Simulation summary

Formula & Space group & Theory & Result \\
\hline
Hf$_{3}$VIn$_{2}$C$_{2}$ & P3m1, no. 156 & DFT (r2SCAN) & states at Fermi level with spin-orbit coupling 0.33 per eV per atom \\
Cs$_{3}$Pr$_{2}$ScSe$_{6}$ & C2/m, no. 12 & r²SCAN+rVV10 & energy of formation -1.95 eV per atom \\